crystal	method	surface energy [J/m²]
ThCr2Si2-type BaPd2As2(112) surface	r2SCAN	0.6